First-principles data

formula	theory	remark	constant-volume specific heat (harmonic approximation, 100 K) [J/g·K]	constant-volume specific heat (harmonic approximation, 150 K) [J/g·K]	constant-volume specific heat (harmonic approximation, 200 K) [J/g·K]	constant-volume specific heat (harmonic approximation, 250 K) [J/g·K]	constant-volume specific heat (harmonic approximation, 300 K) [J/g·K]	constant-volume specific heat (harmonic approximation, 400 K) [J/g·K]
Ge21Sn15Se64 glass	r²SCAN+rVV10	a learned potential made the glass	0.209	0.248	0.267	0.277	0.283	0.290